Simulation summary

According to r2SCAN, Ca2Cu3Y in P4/mmm (lattice parameters set to Ca2YZn3 values) (remark: doubtful) has an unscreened plasma frequency along c of 3.898 eV.
According to WC, PtW in Pmma (lattice parameters set to VPt values) has an average Fermi velocity of 4.204 10⁵ m/s.
According to PET-OMAD-S (machine-learned potential), Zr4Pt4PbGeSn2 in Cm has an E_form of -0.97 eV atom⁻¹.
According to vdW-DF-cx, MoS3SeTi in P3m1 has an E_form of -1.24 eV atom⁻¹.
According to SevenNet-l3i5 (machine-learned potential), Al2BaPtZn in I4mm (remark: without LO-TO splitting) has a highest-frequency Γ mode without LO–TO splitting of 260 1/cm.
According to r²SCAN+rVV10, Hf2SnS3Se3 in R3 (on the lattice of Hf2TiS3Se3) has a mean nearest-neighbour (NN) spacing of 2.560 Å and a ⟨d⟩ from the Sn site to its 6 NNs of 2.624 Å.
According to r2SCAN, Hf2TiMnAl3 in P6mm (+1% uniaxial strain along [11-20]) (remark: doubtful) has an average transverse strain of -0.200 %.
At the PBEsol level, IrLaSc in P4/nmm shows an unscreened plasma energy averaged over polarisation directions of 4.338 eV, an in-plane Drude plasma frequency of 3.838 eV, an unscreened plasma frequency along c of 5.197 eV, a ⟨ρλ⟩ (orientational average) of 10.43 10⁻¹⁶ Ω m², a ρλ perpendicular to the c-axis of 12.33 10⁻¹⁶ Ω m² and a ρλ product along [001] of 7.975 10⁻¹⁶ Ω m².
According to PBEsol+DMFT, LaNi2P2 in I4/mmm has a maximum PM-phase persistent d-shell moment of 0.048 Bohr magnetons, a maximum instantaneous local moment of a d shell of 0.983 Bohr magnetons and a m*/m_band of 1.178.
According to r2SCAN, AlB2N3 in P63mc (under 8 GPa pressure) has a volumetric strain of -2.563 %.
At the MS2 level, WVS3Se in P3m1 (+1.5% biaxial strain in the (0001) plane, other dimensions held) shows a D(E) averaged from about 0.2 eV below to about 0.2 eV above EF of 0.236 states/eV per atom, a spin polarisation near the Fermi level of -34.80 % and a maximum spin magnetic moment on a single atom of 1.024 Bohr magnetons.
According to r2SCAN, Nb3Te4 in P63/m (remark: without LO-TO splitting) has a highest-frequency Γ mode without LO–TO splitting of 245 1/cm.
At the HSE06 level, SSnTe2Tl2 in P3m1 shows a D(E) averaged from about 0.2 eV below to about 0.2 eV above EF of 0.492 states/eV per atom, a polycrystalline shear modulus in the Voigt-Reuss-Hill approximation of 4.60 GPa, an isotropic Young's modulus in the Voigt–Reuss–Hill (VRH) scheme of 12.81 GPa, a C11 of 41.67 GPa, a C12 of 30.22 GPa and a C13 of 15.65 GPa.
At the modified Tersoff (force field) level, Si (silicon) in Ia-3 shows a lowest q = 0 optical phonon frequency ν_opt (minus sign if imaginary) of -99.04 1/cm.
At the r2SCAN level, AuCuAl2Se4 in I-4 shows a volume of 22.9 Å³/atom.
According to SOGGA, CaNb2O5 in Pmmn (remark: doubtful: it includes the strain energy of another functional's geometry) has an E_form of -2.65 eV atom⁻¹.
At the vdW-DF-cx level, FH2KNa2 in Amm2 shows a volume of 16.7 Å³/atom.
According to HLE17, As3Ga4InP2 in R3m has a hole eff. mass (directional harmonic avg.) of 0.128 mₑ.
At the PBEsol level, Ag3BiSe4 in C2/m shows a cell parameter a of 10.95 Å, a cell length b of 7.879 Å, a c-axis length of 4.119 Å, a density of 7.933 g/cm3, a mean nearest-neighbour (NN) spacing of 2.659 Å and a β (conventional cell) of 90.49 degrees.
According to PET-OMat-S (machine-learned potential), AlGaN5Sb3 in R3m has a volume of 15.4 Å³/atom.
According to r2SCAN, HfRu3Zr2 in P4/mmm (-4.5% axial strain in the [001] direction) has a cell parameter a of 3.282 Å, a c-axis length of 9.314 Å, a density of 10.99 g/cm3, a mean nearest-neighbour (NN) spacing of 2.789 Å, a minimum first-shell coordination distance d_min of Hf of 2.784 Å and a distance from Hf to its farthest first-shell neighbor of 2.784 Å.
At the HSE06 level, Ge2Rh in Fm-3m (remark: without LO-TO splitting) shows a highest-frequency Γ mode without LO–TO splitting of 189 1/cm.
According to HSE06, V2WTi in Fm-3m (at 3 GPa) has a lowest q = 0 optical phonon frequency ν_opt (minus sign if imaginary) of 162.6 1/cm.
According to r2SCAN, KAuI2 (potassium diiodoaurate) in P63/mmc has an E_form of -0.94 eV atom⁻¹.
According to LMBJ, Ga2S2Te in Cc has a hole eff. mass (directional harmonic avg.) of 0.880 mₑ.
At the PBEsol level, Rb2SSb2Se3 in P1 shows a me* of 0.48 mₑ.
According to PBEsol, AgC2N3 (silver dicyanamide) in Pnma ((001) plane strained biaxially by +2%) has a calculated band-gap energy of 3.41 eV.
At the PET-MAD-S 1.6+D3(BJ) (machine-learned potential) level, Al3As2N in I-4m2 ((001) plane strained biaxially by +4.5%) shows a volume of 18.3 Å³/atom.
At the r2SCAN level, IrNbTa2 in P42/mmc shows a D(E) averaged from about 0.2 eV below to about 0.2 eV above EF of 0.416 states/eV per atom.
According to MS-B86bl, AlGaIn2N4 in P-42m ((001) plane strained biaxially by -1%) has a strain energy Es of 1.913 meV/atom and a direction-averaged in-plane stress σip (positive for tension) of -1.981 GPa.
At the r2SCAN level, Ag4PdSn in C2/m (remark: without LO-TO splitting) shows a highest-frequency Γ mode without LO–TO splitting of 171 1/cm.
At the PBEsol level, B2NNi2Sr in I4/mmm shows a lowest q = 0 optical phonon frequency ν_opt (minus sign if imaginary) of 164.6 1/cm, a 300 K lattice-scattering resistivity in the basal plane of 31.26 μΩ cm, a phonon-limited resistivity along the c axis at room temperature of 47.36 μΩ cm, a λe-ph of 0.854 and an electron mean free path at room temperature of 3.712 nm.